r²SCAN+D3(BJ)-ATM predicts that Na3Li5S4 (Pm) (remark: doubtful: the cell and its end members may not have kept one structure) has a mixing energy relative to Li2S and Na2S in the Pnma structure of 34.44 meV atom⁻¹.